## Zr<sub>4</sub>C<sub>2</sub>As [Cmcm]
r2SCAN results
shear modulus μ: 105 GPa
Young's modulus: 260 GPa
Poisson's ratio: 0.25
D<sub>calc</sub>: 6.76 g/cc
K: 171 GPa
universal anisotropy index (5G_V/G<sub>R</sub> + K<sub>V</sub>/K<sub>R</sub> − 6): 0.31

## MgMnVS4 [Imm2]
r2SCAN results
shear modulus μ: 24.2 GPa
Young's modulus: 65.8 GPa
Poisson's ratio: 0.36
D<sub>calc</sub>: 3.20 g/cc
K: 78.5 GPa
universal anisotropy index (5G_V/G<sub>R</sub> + K<sub>V</sub>/K<sub>R</sub> − 6): 2.4

## Y<sub>3</sub>CoNi<sub>8</sub> [R-3m]
r2SCAN results
shear modulus μ: 52.2 GPa
Young's modulus: 139 GPa
Poisson's ratio: 0.33
D<sub>calc</sub>: 7.77 g/cc
K: 137 GPa
universal anisotropy index (5G_V/G<sub>R</sub> + K<sub>V</sub>/K<sub>R</sub> − 6): 0.20

## AgAl<sub>6</sub> [R-3m]
r2SCAN results
shear modulus μ: 41.5 GPa
Young's modulus: 109 GPa
Poisson's ratio: 0.31
D<sub>calc</sub>: 3.97 g/cc
K: 96.2 GPa
universal anisotropy index (5G_V/G<sub>R</sub> + K<sub>V</sub>/K<sub>R</sub> − 6): 0.21

## CuNiTeO<sub>6</sub> [P4<sub>2</sub>nm]
r2SCAN+U results
shear modulus μ: 85.2 GPa
Young's modulus: 222 GPa
Poisson's ratio: 0.30
D<sub>calc</sub>: 6.27 g/cc
K: 186 GPa
universal anisotropy index (5G_V/G<sub>R</sub> + K<sub>V</sub>/K<sub>R</sub> − 6): 1.8

## ZrMo2O8 [C2/c]
r2SCAN results
shear modulus μ: 45.8 GPa
Young's modulus: 120 GPa
Poisson's ratio: 0.31
D<sub>calc</sub>: 4.75 g/cc
K: 95.0 GPa
universal anisotropy index (5G_V/G<sub>R</sub> + K<sub>V</sub>/K<sub>R</sub> − 6): 1.5
lab value: density 4.771 g/cm³ (monoclinic, powder, X-ray density, X-ray diffraction); ZrMo2O8 (α, P-31c): bulk modulus 17 GPa

## Be<sub>2</sub>Ge<sub>2</sub>AsP<sub>3</sub> [C2]
r2SCAN results
shear modulus μ: 67.7 GPa
Young's modulus: 161 GPa
Poisson's ratio: 0.19
D<sub>calc</sub>: 3.81 g/cc
K: 87.3 GPa
universal anisotropy index (5G_V/G<sub>R</sub> + K<sub>V</sub>/K<sub>R</sub> − 6): 0.26

## Cs4HgAs2 [R-3m]
r2SCAN+rVV10 results
shear modulus μ: 5.6 GPa
Young's modulus: 14.9 GPa
Poisson's ratio: 0.33
D<sub>calc</sub>: 4.52 g/cc
K: 14.2 GPa
universal anisotropy index (5G_V/G<sub>R</sub> + K<sub>V</sub>/K<sub>R</sub> − 6): 0.97

## RhPd<sub>5</sub>Pt<sub>4</sub> [C2/m]
r2SCAN results
shear modulus μ: 71.2 GPa
Young's modulus: 192 GPa
Poisson's ratio: 0.35
D<sub>calc</sub>: 15.7 g/cc
K: 215 GPa
universal anisotropy index (5G_V/G<sub>R</sub> + K<sub>V</sub>/K<sub>R</sub> − 6): 0.85

## ThGeSe [I4/mmm]
r2SCAN results
shear modulus μ: 56.4 GPa
Young's modulus: 141 GPa
Poisson's ratio: 0.25
D<sub>calc</sub>: 8.76 g/cc
K: 94.4 GPa
universal anisotropy index (5G_V/G<sub>R</sub> + K<sub>V</sub>/K<sub>R</sub> − 6): 0.06
lab value: ThGeSe (P4/nmm): density 8.91 g/cm³ (from X-ray cell)

## Zr<sub>6</sub>MnAs<sub>2</sub> [P-62m]
r2SCAN results
shear modulus μ: 61.8 GPa
Young's modulus: 157 GPa
Poisson's ratio: 0.27
D<sub>calc</sub>: 6.98 g/cc
K: 113 GPa
universal anisotropy index (5G_V/G<sub>R</sub> + K<sub>V</sub>/K<sub>R</sub> − 6): 0.42

## LaGa<sub>4</sub> [Imma]
r2SCAN results
shear modulus μ: 36.6 GPa
Young's modulus: 93.2 GPa
Poisson's ratio: 0.27
D<sub>calc</sub>: 6.73 g/cc
K: 68.4 GPa
universal anisotropy index (5G_V/G<sub>R</sub> + K<sub>V</sub>/K<sub>R</sub> − 6): 0.33